| Formula | Symmetry | Case | Theory | Remark | ¹³⁹La isotropic hyperfine coupling constant [MHz] | Lanthanum-139 axial hyperfine parameter b (with A∥ = a + 2b) [MHz] |
|---|---|---|---|---|---|---|
| hexagonal La2O3 | P-3m1 | bismuth-for-lanthanum substitution (BiLa), charge +1, spin 1/2, about C3v symmetry, nucleus: La with 7 O at 2.38 to 2.75 Å, 5.32 Å from the atom with the most spin, mean of 3 alike | r²SCAN on HSE06 geometries | this charge is never the stable one; the isotropic part lacks core polarization | 13.8 | 4.98 |